crystal; symmetry; functional; result; experiment
NbNi; P4/mmm; LDA; "reflectance at 589 nm 60.87 %; refractive index at 589 nm 2.444; extinction coefficient at 589 nm 3.623; refractive index at 193 nm 0.879; extinction coefficient at 193 nm 2.621; lowest optical phonon at the zone centre (negative if imaginary) 195.8 cm⁻¹"; -
hexagonal CuS; P63/mmc, no. 194; PET-MAD-S 1.6 (machine-learned potential); energy of formation -0.16 eV/atom; CuS (covellite, P63/mmc): formation enthalpy -53.1 kJ/mol, or -0.275 eV/atom (298.15 K)